InNi₄Nd (F-43m, cubic), (110) slab; RPBE; C adsorption energy (RPBE) 1.75 eV; O adsorption energy (RPBE) -0.25 eV; ΔE_C* − ΔE_O* (RPBE) 2.01 eV
Ni₂MoP₃ (P-6m2, hexagonal), (0001) slab; RPBE; C adsorption energy (RPBE) 2.73 eV; O adsorption energy (RPBE) 0.11 eV